Crystal, Symmetry, System, Method, Magnetization M [μB per atom]
cubic TiFeSi2, "Fm-3m, no. 225", on the lattice of MnFeSi2, OFR2, 0.55